Simulation summary

AlY4Mg3 in P4/mmm was studied in r2SCAN, where its E_f equals -0.22 eV atom⁻¹.